Simulation summary

Task: estimate the LAK result for CoNiTi₂O₆ (No. 146) (uniaxial strain ∥ [0001]: +1.5%).
Answer: density of states within about 0.2 eV of the Fermi level 0.693 states/eV per atom, spin polarisation near the Fermi level -100 % and largest spin moment on one atom 2.666 μB

Q: What does PBE+SOC give for Ti (No. 229)?
A: The density of states within about 0.2 eV of the Fermi level is 2.301 states/eV per atom and the mean Fermi velocity is 2.964 10⁵ m/s.

Q: What does optB88-vdW give for Ta₃NbC₄ (No. 65)?
A: The density of states within about 0.2 eV of the Fermi level is 0.328 states/eV per atom.

Q: What does DFT (PBE) give for hcp Mg (No. 194)?
A: The density of states within about 0.2 eV of the Fermi level is 0.414 states/eV per atom and the mean Fermi velocity is 9.645 10⁵ m/s.

Q: What does DFT (PBE) give for SiPb (No. 119)?
A: The density of states within about 0.2 eV of the Fermi level is 0.494 states/eV per atom.

Task: estimate the DFT (PBE) result for RhCoAl₂ (No. 12) (remark: not the ground state).
Answer: density of states within about 0.2 eV of the Fermi level 0.748 states/eV per atom, mean Fermi velocity 3.726 10⁵ m/s, spin polarisation near the Fermi level -10.13 % and largest spin moment on one atom 0.663 μB

Task: estimate the DFT (r2SCAN) result for Nb₂Cr₂CN (No. 99).
Answer: density of states within about 0.2 eV of the Fermi level 0.408 states/eV per atom

Task: estimate the DFT (r2SCAN) result for AlBAsSb (R3m) (+1.5% biaxial strain in the (0001) plane).
Answer: density of states within about 0.2 eV of the Fermi level 0.105 states/eV per atom, energy relative to the unstrained cell 3.280 meV/atom and mean in-plane stress, positive in tension 1.735 GPa